At the transition-state theory on CCSD(T)//PBE0-D3(BJ) with Lindemann falloff level, the gas-phase reaction Al(CH3)3 → Al(CH2)(CH3) + CH4 (remark: the same calculation in ωB97M-V missed its lab check on main-group rates) shows a log10 of the rate constant in s⁻¹ (300 °C, in 100 Pa of N2) of -16.5.
According to transition-state theory on rev-vdW-DF2//r2SCAN+rVV10, the reaction [C5H4N]* + Mo(cht)(CO)3 → [C5H4N]Mo(cht)(CO)2* + CO (Mo(cht)(CO)3 = tricarbonyl(cycloheptatriene)molybdenum) at a full inhibitor layer of pyridine (bound by pyridine → C5H4N* + ½ H2; 4.6 per nm²) on clean Mo(110) (supercell area 1.54 nm², p_gas = 10 Pa) (remark: not checked against measurements; a higher saddle may lie on the way; a spectator ligand has slipped on or left its metal; from a constrained structure, not a true saddle; with estimated vibrations) has a log10 of the net rate per site in s⁻¹, ignoring competing reactions (150 °C) of -50.6, a log10 of the net rate per site in s⁻¹, ignoring competing reactions (250 °C) of -41.7 and a log10 of the net rate per site in s⁻¹, ignoring competing reactions (350 °C) of -35.5.